First-principles data

C at the coincidence interface of Cu(111) with N-terminated WC-type TaN(0001), one solute atom per 0.66 nm², matched at 4:3 surface cells, rotated by 30°, TaN strained by -0.6% and -0.6%
functional: DFT (r2SCAN)
remark: not checked against measurements; an idealized interface, with no sites tried inside the TaN
energy change on moving the solute from an interstitial site in bulk Cu to the most stable segregation site: -0.33 eV

cubic AlPt in P2_13, freestanding NW (wire axis ∥ [110], D = 1.2 nm), 54-atom Al27Pt27 repeat unit
functional: DFT (r2SCAN)
fraction of bulk bonds broken in the ideal cut (bond cutoff 3.12 Å): 22 %
share of atoms with fewer nearest neighbours than in the bulk (ideal cut): 67 %

Si(100)(2×1) with two Cl atoms per dimer (one on each Si), etch step (*Si)2(*SiCl)SiCl → the surface without it + SiCl2(g) (SiCl2 leaving, with its neighbour's Cl; biaxially strained by -2%), 1.14 nm² surface cell
functional: transition-state theory on r2SCAN+rVV10
remark: this method missed its lab check on barriers; for the first to leave a perfect terrace; the products lie above the transition state
log10 of the first-order rate constant (s⁻¹) for crossing the reaction barrier at 25 °C: -63.7
log10 of the first-order rate constant (s⁻¹) for crossing the reaction barrier at 250 °C: -29.6
log10 of the first-order rate constant (s⁻¹) for crossing the reaction barrier at 600 °C: -11.5

cubic vanadium in Im-3m, (112) CTB, translated parallel to the fault from the ideal position, stretched 3% perpendicular to it at constant stress, mechanical work included
functional: DFT (r2SCAN)
remark: not checked against measurements; a lower, probably false magnetic state was set aside
fault energy per unit area: 216 mJ/m²

Ca-substituted perovskite SrTiO3 (4 Ca on Sr sites per 8 formula units), one quasi-random cell, (001) film at -3% biaxial strain, space group P42mc, pseudocubic axes a ≤ b
functional: r2SCAN+rVV10
remark: not checked against measurements; the perovskite cell's tilts and polarity may come from its cation order; for one orientation of the dopants; the cell is polar, so this may be a frozen ferroelectric's response; omits the quantum motion that keeps real SrTiO3 non-polar; includes local shifts around the defects
ionic polarisation (point-charge model, formal valences): 45.7 μC/cm²

otherwise clean Si(111)-2×2 with adatoms, reaction H* + H* → H2(g) (recombinative desorption) at an adatom and the nearest rest atom (Ge-H and Ge-H), 1.54 nm² surface cell
functional: transition-state theory on rev-vdW-DF2//r2SCAN+rVV10
remark: r2SCAN+rVV10 missed its lab check on barriers; its electronic state is in doubt
log k (base 10, s⁻¹), 400 °C: 0.7
log k (base 10, s⁻¹), 600 °C: 3.7
log k (base 10, s⁻¹), 800 °C: 5.6
log k (base 10, s⁻¹), 1000 °C: 6.8

O vacancy with added H near the interface of amorphous Al2O3 on β-Ga2O3(-201), 1.1 Å from interface 1 on the amorphous Al2O3 side
functional: hybrid DFT (HSE06)
remark: one site in one model; shallow levels aren't counted; the passivant doesn't stay bonded at the defect; a nearby site is lower; a lower state of another sort isn't counted
stable charge with the Fermi level at the VBM of β-Ga2O3: 3 e
stable charge with the Fermi level at the CBM of β-Ga2O3: 1 e

decomposition of surface-bound CH3Cl to surface-bound CH3 and chlorine adatom on Ru(0001)
functional: RPBE//rev-vdW-DF2
remark: not checked against measurements
reaction energy relative to isolated adsorbed species, without coadsorbate interactions: -1.55 eV

amorphous In-Ga-Zn oxide (In:Ga:Zn = 2:2:1), In atom (bonded to 5 O; 3.31 Å from the defect) at interstitial H (charge -1; as H on metal; nearest metals Zn at 1.6 Å, In at 2.1 Å, Ga at 2.7 Å, In at 2.8 Å and In at 3.3 Å)
functional: DFT (r2SCAN)
remark: not checked against measurements; a learned potential made the glass; usually not the lowest form at this charge; includes a lasting rearrangement of the glass; without the cell's charged background, about 0.2 eV higher per unit of positive charge; with the core hole its sign may differ
initial-state In 1s binding energy relative to the average for indium in the defect-free film: -0.05 eV
initial-state ΔBE(In 1s) vs. the same atom without the defect: 0.01 eV

orthorhombic CoW2B2 in Immm, r2SCAN-relaxed structure, a < b < c
functional: r2SCAN+SOC + Boltzmann transport with a constant mean free path
remark: not checked against measurements
three-axis average of the transverse orbital MR at a field-mean free path product of 100 T nm: 1.0 %
three-axis average of the transverse orbital MR at a field-mean free path product of 1000 T nm: 33 %
orbital Δρ∥/ρ0 averaged over three axes at Bℓ = 100 T·nm: 0.38 %
orbital Δρ∥/ρ0 averaged over three axes at Bℓ = 1000 T·nm: 13 %

reaction Ta(N(CH3)2)2(NH3)* → Ta(N(CH3)2)2(NH2)* + H* on N-terminated ε-TaN(10-11)
functional: r2SCAN+rVV10//rev-vdW-DF2
remark: this method puts whole depositions too far uphill
reaction energy relative to isolated adsorbed species, without coadsorbate interactions: -1.23 eV

Ni at the Σ5 (310)[001] symmetric tilt grain boundary in bcc Mo, 1.27 solute atoms per nm²
functional: DFT-PBEsol
remark: the same calculation in r2SCAN missed its lab check
segregation energy at the most stable site, relative to the most stable site in bulk Mo (negative = bound): -0.72 eV

the gas-phase ion-pair formation e⁻ + Mg(OH)(OEt) → Mg(OH)⁻ + OEt⁺ (rearranged) + e⁻
functional: r2SCAN-D4//ωB97X-D3(BJ)
remark: not checked against measurements
thermodynamic threshold energy at 0 K: 9.18 eV

In-Ga-Zn oxide (amorphous, 1:1:4 metal atomic ratio), O atom (bonded to 1 Ga and 3 Zn; 3.90 Å from the defect) at an O vacancy holding one H (charge +1; as H on metal; the missing O was bonded to 4 Zn; nearest metals Zn at 2.0 Å, Zn at 2.0 Å, Zn at 2.0 Å, Zn at 3.0 Å and Zn at 3.4 Å)
functional: HSE06 on r2SCAN geometries
remark: such values missed their lab check; a learned potential made the glass
nuclear quadrupole coupling constant C_Q of ¹⁷O: -2.79 MHz

model 2 of an amorphous SiO2 film on amorphous InGaZnO4, W on Ga's site with added H (charge +4; 5.9 Å into the amorphous InGaZnO4 from the interface; nearest its centre are O at 1.6 Å, O at 1.8 Å and H at 2.1 Å) in a stack
functional: PBEsol on HSE06 geometries
remark: atoms' shifts narrowly missed their lab check; one small model of the interface; includes a wider rearrangement of the stack
initial-state O 1s binding energy shift due to the defect, for a single atom 4.0 Å from the defect centre: 0.37 eV
initial-state O 1s binding energy shift due to the defect, for a single atom 4.1 Å from the defect centre: 0.55 eV
initial-state In 3d binding energy shift due to the defect, for a single atom 4.4 Å from the defect centre: 0.47 eV
initial-state In 3d binding energy shift due to the defect, for a single atom 4.9 Å from the defect centre: 0.53 eV
initial-state Ga 2p binding energy shift due to the defect, for a single atom 5.0 Å from the defect centre: -0.03 eV

reaction Co(tmeda)(C2H5)Cl* → Co(tmeda)Cl* + C2H5* on Al/Co-terminated CoAl(110), tmeda: tetramethylethylenediamine
functional: harmonic transition-state theory on optB88-vdW//rev-vdW-DF2
remark: the same calculation in rev-vdW-DF2 missed its lab check on barriers; a lower path, on which other bonds change too, may exist; no saddle, as the path falls straight to the products
300 °C reverse rate constant per site at unit coverages, log10(k/s⁻¹): 1.1